{"formula": "ThRu4Sb2As10", "sg": "C2/m", "xc": "DFT-r2SCAN", "heat of formation [eV per atom]": -0.49}
{"formula": "YMgSi2O5N", "sg": "C2", "xc": "DFT-r2SCAN", "heat of formation [eV per atom]": -3.01}